Formula & Space group & Case & Method & Mean in-plane normal stress in the tension-positive convention [GPa] \\
\hline
TiSnPtS6 & R3 & biaxial ε∥ = +2.4%, (0001) plane & rVV10 & 2.693 \\
tungsten triselenide & Pm-3m & +2.4% biaxial strain parallel to (001), zero out-of-plane strain & vdW-DF-cx & 4.066 \\